Computed values

AlB2-type YSi2
functional: r2SCAN0
formation energy from the elements: -0.5 eV atom⁻¹

layered LiVO2
functional: r2SCANh
calculated direct band gap: 2.20 eV